Calculated properties

| Compound | Symmetry | Method | Electron effective mass [electron masses] |
|---|---|---|---|
| Al2 Bi1 Lu1 O6 | P4/mmm, tetragonal | OFR2 | 0.41 |